Calculated properties

r²SCAN predicts that a (01-12) slab of Sc (P63/mmc) (Sc atom 0.50 Å beneath the top atom of a relaxed 1×1 slab, 15.4 Å thick, cleaved across a 1.29 Å interlayer gap) (remark: a lower, probably false magnetic state was set aside) has an outward displacement from the bulk site of -0.05 Å, a lateral displacement from the bulk site of 0.03 Å and a shortest Sc-Sc distance of 3.14 Å.

rev-vdW-DF2 on r2SCAN+rVV10 geometries gives the reaction Ge-Ge + CH3OH → Ge-OCH3 + H-Ge of one molecule with one Ge-Ge bond in amorphous GeSe (at one 2.6 Å bond picked as typical, with the attacked Ge bonded to 3 Se and 1 Ge, and the leaving Ge to 2 Se and 1 Ge at angles of 94° and 103° to the bond) (remark: not checked against measurements; a learned potential made the glass) an energy of the molecule beside the bond before it reacts (relative to the free gas and the empty glass) of 0.25 eV.

r2SCAN ΔSCF on HSE06 geometries predicts that an added As atom (bonded to 1 O at 1.80 Å and 2 N at 1.81 to 2.04 Å; 0.4 Å into the amorphous Si3N4 from the interface) at a Si dangling bond (backed by two N and one O) with As in place of the Si (charge 0; 0.4 Å into the amorphous Si3N4 from the interface) in a stack of SiO2/Si3N4 (remark: atoms' shifts narrowly missed their lab check; one small model of the interface) has a difference of the As 3d binding energy from that of gaseous AsH3 (the solid's counted from the valence band maximum of amorphous Si3N4, and the gas's from the vacuum level) of -6.02 eV.

HSE06-D3(BJ)//r2SCAN+rVV10 gives the reaction O-ZnEt* + H2O2 → O-Zn(OEt)* + H2O (oxidant's insertion; following O-H* + ZnEt2 → O-ZnEt* + C2H6; the grafted Zn is bonded to one O and one OH of the surface) on wurtzite ZnO(0001) with a bridging hydroxyl coverage of 5.6 OH/nm² (slab model with a 1.08 nm² lateral cell) (remark: not checked against measurements; a higher saddle may lie on the way; other bonds change too; the polar slab has an unscreened field; the saddle covers only a later part of the step; the saddle covers only part of the step) a reverse barrier (from the adsorbed products) of 3.44 eV.

rev-vdW-DF2 predicts that WSSe (Se-W-S upward) atop WSSe (S-W-Se upward), AbA AbA stacked (out-of-plane pressure of 8 GPa, stacking labeled bottom to top, anions in uppercase) (remark: not checked against measurements; sensitive to the choice of valence shells) has an energy (enthalpy) relative to AbA BcB stacking of 312.98 meV per unit cell and an interlayer spacing between the facing atomic planes of 3.267 Å.

rev-vdW-DF2 predicts that a CdI2-structured ZnBr2 homobilayer in antiparallel AbC AcB stacking (anion positions in capital letters, lowest atomic plane first) (remark: not checked against measurements) has a valence band maximum relative to the vacuum above of -7.119 eV and a conduction band minimum relative to the vacuum above of -3.890 eV.

r²SCAN gives an O atom (bonded to 4 In; 2.70 Å from the defect) at interstitial H (charge -1; as H on metal; nearest metals In at 1.8 Å, In at 1.9 Å, Zn at 2.2 Å, Zn at 3.5 Å and In at 3.5 Å) in amorphous oxide of In and Zn in the atomic ratio 5:1 (remark: such values missed their lab check; a learned potential made the glass; usually not the lowest form at this charge) a quadrupole coupling C_Q of ¹⁷O of 3.15 MHz and a field-gradient asymmetry η of 0.12.

transition-state theory on ωB97M-V//r2SCAN+rVV10 with a CCSD(T) cluster correction predicts that the reaction O-H* + O-GeH3* → (O)2GeH2* + H2 (later ligand exchange; following O-H* + Ge2H6 → O-GeH3* + GeH4; the grafted Ge is bonded to one O of the surface; GeH3 = germyl) on amorphous SiO2 with 4.1 OH/nm² (slab model with a 1.45 nm² lateral cell) (remark: r2SCAN+rVV10 missed its lab check on barriers; may be largely strain; one patch of a glass that a learned potential made) has a log10 of the rate constant of crossing the barrier in s⁻¹ (100 °C) of -17.9, a log10 of the rate constant of crossing the barrier in s⁻¹ (200 °C) of -11.7, a log10 of the rate constant of crossing the barrier in s⁻¹ (300 °C) of -7.6 and a log10 of the rate constant of crossing the barrier in s⁻¹ (400 °C) of -4.8.

optB88-vdW//rev-vdW-DF2 predicts that the reaction HCOOH* → HCOO* + H* on Ru(0001) precovered with 4.9 C2H5 per nm² (1.02 nm² cell) (remark: not checked against measurements; the layer has a lower arrangement that the search missed; the search may have missed a lower arrangement of the layer) has a reaction energy (each species adsorbed separately) of -1.30 eV.

harmonic transition-state theory on r2SCAN+rVV10//rev-vdW-DF2 predicts that the reaction RhO(chd)* → Rh(chd)* + O* on Rh(211) (chd: 1,3-cyclohexadiene) (remark: the same calculation in rev-vdW-DF2 missed its lab check on barriers; an adsorbate's ring lies on the surface, and has nearly left its metal; the slab's lower magnetic state isn't used) has a log10 of the forward rate constant in s⁻¹ (200 °C) of 11.5, a log10 of the forward rate constant in s⁻¹ (300 °C) of 11.7 and a log10 of the forward rate constant in s⁻¹ (400 °C) of 11.9.

r2SCAN+rVV10 predicts that the reaction Hf* + 4 F* + HCl(g) → Hf vacancy + HfF3Cl(g) + HF(g) at a top Hf atom (originally bonded to 6 F; already out on the surface, 6.3 Å from its lattice site) on fluorine-terminated m-HfO2(-111) with a F surface density of 18.3 nm⁻² (rebuilt surface, 1.31 nm² simulation cell) (remark: this method missed its lab check on which materials etch; the surface has many rebuilt forms, and lower ones may exist; the surface is metastable, as it has a lower form) has an overall reaction energy per atom removed of 2.77 eV.

r2SCAN+rVV10 predicts that initially bare bixbyite Y2O3(111), after adsorbing 0.5 HBr per nm² (1.94 nm² cell) has a mean Bader charge before the modification (surface Y bonded to 1 Br of the added atoms) of 2.18 e, a mean Bader charge after the modification (surface Y bonded to 1 Br of the added atoms) of 2.21 e, a mean length of the intact back bonds to O before the modification (surface Y bonded to 1 Br of the added atoms) of 2.231 Å and a mean length of the intact back bonds to O after the modification (surface Y bonded to 1 Br of the added atoms) of 2.263 Å.

harmonic transition-state theory on r2SCAN+rVV10//rev-vdW-DF2 predicts that the reaction EtCpH* → (EtCp)* + H* on Ni/Si-terminated NiSi(111) precovered with 1.9 (EtCp) per nm² (1.54 nm² cell, EtCpH: 1-ethylcyclopentadiene) (remark: the same calculation in rev-vdW-DF2 missed its lab check on clean surfaces' barriers) has a log10 of the forward rate constant in s⁻¹ (200 °C) of 8.0, a log10 of the forward rate constant in s⁻¹ (300 °C) of 9.1, a log10 of the forward rate constant in s⁻¹ (400 °C) of 9.8 and a log10 of the backward rate constant in s⁻¹ (300 °C, per site at unit coverages) of 2.0.

r2SCAN+rVV10 predicts that WF6 adsorbed on bare TiC(100) (coverage 0.82 per nm², reacted: split into WF5 (on C and Ti) and F (on Ti), 1 W-F bond opened) (remark: this method missed its lab check; other products may be lower) has a reactive adsorption energy from the gas (negative if exothermic) of -2.72 eV.

rev-vdW-DF2 predicts that the band of the Hf-F stretch of F bonded to Hf and W (mixed with the antisymmetric W-F stretch of F bonded to Hf and W; skeletal bend at W bonded to five F and two O; the lower in wavenumber of 2 such; one mode per cell) at the reacting site after the step O-H* + WF6 → O-WF5* + HF on hydroxylated monoclinic HfO2(-111), with 2.3 terminal OH and 2.3 bridging OH per nm² (1.3 nm² cell) (remark: other bonds also changed, which the equation doesn't show; the product may have lower forms) has a mean length of the stretching bonds of 2.134 Å.

DD-PBE0 on HSE06 geometries gives As on Si's site next to S on Si's site in diamond cubic Si (Fd-3m) (charge 0, spin 1/2, about Cs symmetry, nucleus: Si with 1 S at 2.30 Å and 3 Si at 2.33 to 2.35 Å, with the most spin, mean of 2 alike) (remark: the cell is far too small for this state) a net spin on the atom (in its Voronoi cell) of 0.089 electrons.